First-principles data

silicon, complex formed by N at an interstitial site and a substitutional As impurity (N_i–As_Si), net spin 1 μB at charge +1 and 0 μB at charge 0 by DD-r2SCAN (remark: one charge is never the lowest (negative U); such values missed their lab check) -> effective phonon energy (charge +1, along the +1/0 configuration coordinate) 19 meV, relaxation energy (charge 0, from the geometry of charge +1) 0.44 eV, Huang Rhys factor (charge 0, from the geometry of charge +1) 14, effective phonon energy (charge 0, along the +1/0 configuration coordinate) 31 meV, emission width at 0 K (electron capture at charge +1) 0.23 eV
lone Ta adatom on 1.5% biaxially compressed W(110) by r2SCAN+rVV10 (remark: not checked against measurements) -> hopping diffusion barrier in the easiest direction 0.724 eV
H2 on the Ti-ended clean TiN(111) slab, coverage 1.08 per nm², reacted: split into 2 × H (on Ti), 1 H-H bond opened by vdW-DF2 (remark: the same calculation in r2SCAN+rVV10 missed its lab check; other products may be lower) -> reactive adsorption energy from the gas (negative if exothermic) -2.52 eV
Mo(110), with half a layer of O in threefold hollows (2×1), surface Mo atom (bonded to O and 10 Mo, and to C of the adsorbate; 1.1 Å below the adsorbate-free surface's top heavy atom) beside reacted Hf(MeCp)2Me(OMe) (split into C13H17HfO (on Mo and O) and CH3 (on Mo)), coverage 0.55 per nm² by PBEsol ΔSCF on r2SCAN+rVV10 geometries (remark: its lab check passed, but had no case like this; other products may be lower) -> core-level Mo 3d5/2 binding energy (from the Fermi level, calibrated to one measured line) 228.08 eV, core-level Mo 3d5/2 binding-energy shift (relative to the substrate's own line) 0.18 eV
AlHCl2 on the Al/Cu-terminated (101) facet of the θ phase of CuAl2 by r2SCAN+rVV10//rev-vdW-DF2 (remark: the same calculation in rev-vdW-DF2 missed its lab check) -> adsorption energy (negative if bound) -1.60 eV, formation energy (against Al(s), HCl(g) and H2(g)) -3.28 eV
α-alumina in R-3c, no. 167, complex formed by a Zr dopant on an Al site and a Ge dopant on an Al site (ZrAl–GeAl), charge -1, spin 1/2, about C3 symmetry, nucleus: Al with 6 O at 1.85 to 1.98 Å, 4.75 Å from the atom with the most spin, mean of 3 alike by DFT-HSE06 (remark: the isotropic part lacks core polarization) -> principal ²⁷Al hyperfine value (smallest in size) 4.37 MHz, principal ²⁷Al hyperfine value (middle in size) 4.41 MHz, principal ²⁷Al hyperfine value (largest in size) 5.37 MHz
bare Cu(111), C atom (bonded to H, 2 C and Ru; one of 5 alike) of intact adsorbed RuCpEt(CO)2, coverage 1.14 per nm² by PBEsol ΔSCF on r2SCAN+rVV10 geometries (remark: its lab check passed, but had no case like this; a charge-transfer final state, so the main line may lie higher) -> core-level C 1s binding energy (from the Fermi level, calibrated to one measured line) 285.31 eV
amorphous oxide with a metal composition of In:Ga:Zn = 1:3:6, O atom (bonded to 1 In, 1 Ga and 2 Zn; 3.07 Å from the defect) at an O vacancy holding one H (charge -1; as H on metal; the missing O was bonded to 1 Ga and 2 Zn; nearest metals Ga at 1.8 Å, Zn at 1.9 Å, Zn at 2.5 Å, Ga at 2.9 Å and Zn at 3.4 Å) by DFT-r2SCAN (remark: not checked against measurements; a learned potential made the glass; it may ionize in a larger cell; metals trap two of the electrons, and in HSE06 such forms are almost never as stable as charge +1; without the cell's charged background, about 0.2 eV higher per unit of positive charge; with the core hole its sign may differ) -> initial-state O 1s binding-energy shift (relative to its element's mean in the defect-free film) -0.01 eV, initial-state O 1s binding-energy shift (relative to the same atom without the defect) -0.13 eV
β-gallium oxide in C2/m, no. 12, complex formed by a Zn dopant on a Ga site and a Ti dopant on a Ga site (ZnGa–TiGa), in its lowest form at each charge by DFT-r2SCAN (remark: its two charges lie on unlike sites or axes; not checked against measurements) -> transition level above valence band (+1/0) 0.00 eV, pressure coefficient of the transition level's height above the valence band (+1/0) 2 meV/GPa, pressure coefficient of the transition level's depth below the conduction band (+1/0) 43 meV/GPa
zircon-type hafnium silicate, complex formed by a Si antisite on the Hf site and a Si antisite on the Hf site (SiHf–SiHf), charge +2, spin 1, about C1 symmetry, nucleus: O with 1 Si at 1.70 Å and 1 Hf at 2.36 Å, with the most spin by PBEsol on HSE06 geometries -> isotropic ¹⁷O hyperfine coupling a -9.67 MHz, axial ¹⁷O hyperfine coupling b (A∥ = a + 2b) -45.4 MHz, quadrupole coupling eQVzz/h of ¹⁷O -9.40 MHz, net spin on the atom (in its Voronoi cell) 0.661 electrons
zircon (ZrSiO4), Au at an interstitial site (Au_i) by DD-RSH-CAM (remark: this charge state isn't settled) -> distance from the Au atom to its nearest neighbour, Si (charge -2) 2.28 Å, distance from the Au atom to its nearest neighbour, Si (charge -4) 2.38 Å, distance from the Au atom to its nearest neighbour, Si (charge -5) 2.40 Å
NiSi in Pnma, dissolved Sb, rich limits set by the pure elements or spontaneous vacancies, ignoring other compounds by RPBE on r2SCAN geometries (remark: not checked against measurements) -> equilibrium activation energy of diffusion as an interstitial, from its most stable site (Ni-rich) 5.47 eV, equilibrium activation energy of diffusion as an interstitial, from its most stable site (Si-rich) 4.55 eV